Computed values

According to a search for other structures (r²SCAN+rVV10, from learned potentials' guesses), Na3Cd2In9 (Immm, orthorhombic) has a height above the crystal of the lowest other structure that a search finds of 13 meV per atom. According to a search for other structures (HSE06, from learned potentials' guesses), AgGa2AsSe2 (I-4m2, tetragonal) has a height above the crystal of the lowest other structure that a search finds of 15 meV per atom.